Simulation summary

rhombohedral Hf<sub>3</sub>Te<sub>4</sub> (R-3m, #166), +0.75% biaxial strain in the (0001) plane; PBE+D3(BJ); volume per atom 27 A^3/atom